DFT (r2SCAN) run on Cs2NH2F (Cm, monoclinic) finished: formation energy = -1.20 eV/atom
r2SCAN with independent particles and HSE06's gap run on Sn4Hg6Na3F23 (C2, monoclinic) finished: electronic permittivity by independent particles = 3.11, spread of the onset of absorption between polarisations = 0.12 eV, limiting solar efficiency of a film 500 nm thick = 1.9 %, absorption coefficient at 589 nm = 0.00 per μm